First-principles data

DFT (PBEsol) predicts that Mg4 S1 Se2 Te1 [I-42m] has a compression modulus of 47 GPa.